DFT results

| formula | space group | functional | result |
|---|---|---|---|
| orthorhombic Sr2AgZn3 | Imm2 | r²SCAN | width of the hyperbolic frequency range 0.00 eV; absorptive part ε_2 of the interband dielectric function averaged from 800 to 2500 nm 26 |
| rhombohedral Sr2Au6GaSi | R-3m | r²SCAN | calculated band gap 0.00 eV |
| tetragonal La2Rh5Zn2Sn | P4/mbm | r²SCAN | imaginary part of the dielectric constant due to interband transitions at 0.5 eV 49; imaginary part of the dielectric constant due to interband transitions at 0.75 eV 27; imaginary part of the dielectric constant due to interband transitions at 1 eV 22; imaginary part of the dielectric constant due to interband transitions at 1.25 eV 26; imaginary part of the dielectric constant due to interband transitions at 1.5 eV 22; imaginary part of the dielectric constant due to interband transitions at 2 eV 19 |
| orthorhombic YbInBr3 | Cmcm | r2SCAN+rVV10 | cell volume per atom 31.4 Å^3/atom |
| Cs3P2Cl9 | P-3m1 | r2SCAN+rVV10 | calculated band gap 2.16 eV |
| tetragonal RhPdZnSn | I-4m2 | r²SCAN | imaginary part of the dielectric constant due to interband transitions at 3 eV 11; imaginary part of the dielectric constant due to interband transitions at 5 eV 8.0 |
| tetragonal ZnNi2F6 | P4_2/mnm | HSE06 | calculated band gap 6.02 eV |
| double perovskite Eu2NiMnO6 | - | r2SCAN+U shifted to the HSE06 gap | calculated energy difference ΔE (absorption onset minus band gap) 0.08 eV; energy at which direct absorption first reaches 10 per micrometre 2.37 eV; linear absorption coefficient (direct transitions, 589 nm) 0.00 per μm; theoretical maximum power conversion efficiency of a 0.5 μm thick solar cell from direct absorption 16.2 % |
| rhombohedral La2Co2Si | R-3m | r2SCAN+rVV10 | calculated band gap 0.00 eV |
| orthorhombic Rb2SnO2S | Cmcm | r²SCAN | n(Rb 4p) per atom summed over filled states 6.0; Rb 4p-band center vs. VBM (occupied states) -10.04 eV; n(Sn 5s) per atom summed over filled states 0.8; Sn 5s-band center vs. VBM (occupied states) -6.10 eV; n(Sn 5p) per atom summed over filled states 1.2; Sn 5p-band center vs. VBM (occupied states) -3.89 eV |
| monoclinic AgCrHfS4 | P2 | r²SCAN | magnitude of the Cr spin magnetic moment with spin-orbit coupling 2.75 μ_B |
| tetragonal BaCaGa | P4/nmm | r²SCAN | shortest Ca–Ga bond length 3.16 Å; shortest Ba–Ga bond length 3.43 Å |